harmonic transition-state theory on RPBE//rev-vdW-DF2 run on reaction Ni(iPr-dad)2* → Ni(CH3CH(CH3)NCHCHNC(CH3)CH3)(iPr-dad)* + H* on Al/Ni-terminated NiAl(110) precovered with 12.2 Al per nm², 1.64 nm² cell, iPr-dad: 1,4-diisopropyl-1,4-diazabutadiene (remark: may be too fast, as any rise to the separated fragments isn't counted; the reactant is unbound in this method, so this means little) finished: base-10 logarithm of the forward reaction rate constant in s⁻¹ at 200 °C = 4.4, base-10 logarithm of the forward reaction rate constant in s⁻¹ at 300 °C = 5.8, base-10 logarithm of the forward reaction rate constant in s⁻¹ at 400 °C = 6.8